Calculated properties

Q: What does RPBE//rev-vdW-DF2 give for HCHO* → CH₂* + O* on Ru(0001) at a MeCp precoverage of 1.9 nm⁻² (1.59 nm² cell) (remark: any barrier to entering the layer is left out)?
A: The energy of the transition state relative to the gas-phase reactant is 0.28 eV.